compound & space group & system & method & result \\
\hline
lithium mercury chloride (Li2HgCl4) & #121 & - & r2SCAN+rVV10 & shear modulus G 4.9 GPa; elastic modulus 13.3 GPa \\
CdIn2Te3Se & #1 & - & HSE06 & calculated minimum direct energy gap 1.64 eV; calculated band gap including spin-orbit coupling 1.38 eV \\
lithium hafnium nitride (LiHf2N3) & #71 & - & PBE & atomic volume 15.0 Å^3/atom \\
Zr3CTe & Cmcm & wavelength: 633, thickness: 10 & PBEsol & minimum plasma frequency over polarization directions 2.09 eV; reflectivity at 633 nm 54 %; plasmonic figure of merit −ε′/ε″ at 633 nm 0.09; color coordinate L* 75; CIELAB a* 3; b* 7 \\